First-principles data

Formula, Space group, Case, Functional, Result
SrBi2SnO6, "R32, No. 155", -, HSE06@PBE, calculated energy gap 1.52 eV
Hg3Zn2Se2Te3, R3m, -, DFT-PBE, calculated energy gap 0.00 eV
GaAlN2, P3m1, +1.2% biaxial strain in the (0001) plane, DFT-PBE, a-axis length 3.204 angstrom; unit-cell edge length c 15.44 angstrom; density 4.524 g cm⁻³; average nearest-neighbor distance ⟨d_NN⟩ 1.932 angstrom; shortest Ga–neighbor distance in the first coordination shell 1.966 angstrom; distance from Ga to its farthest first-shell neighbor 1.985 angstrom
C5Si, "P-3m1, No. 164", -, DFT-PBEsol, hole effective mass m_h* harmonically averaged over directions 0.581 m0; G_H 298.8 GPa; modulus of elasticity (Hill average) 683.4 GPa; second-order elastic constant C11 714.5 GPa; second-order elastic constant C12 107.0 GPa